Simulation summary

Q: What does HSE06 ΔSCF on r2SCAN+rVV10 geometries give for a C atom (in CHCl3MoO2; bonded to H and 2 O) of the adsorbed product of the step O-MoCl4* + HCOOH → O-MoCl3(O2CH)* + HCl (earlier: MoCl5 binds at O-H and loses Cl as HCl) on OH-terminated α-cristobalite SiO$_2$(101) bearing 4.9 single Si–OH groups per square nanometer (at a coverage of 0.61/nm²) (remark: its lab check passed, but had no case like this; the product may have lower forms; less sure, as electrons probably drifted into a level that the hole pulls down)?
A: The C 1s XPS binding energy referred to the vacuum level of the surface before adsorption and calibrated to a single measured peak is 295.31 eV.